First-principles data

Within DD-RSH-CAM, interstitial sodium in α-aluminum trifluoride is found to have a shortest Na–F bond length, q = +1 of 2.19 Å and a shortest Na–F bond length, q = 0 of 2.19 Å.

Within HSE06, interstitial sodium in rhombohedral yttrium oxide fluoride [R3̄m] (remark: this charge state isn't settled) is found to have a shortest Na–F bond length, q = -1 of 2.25 Å.